r²SCAN gives tetragonal Al2CoNi [P4/mmm, No. 123] a g(E_F) of 0.25 per eV per atom.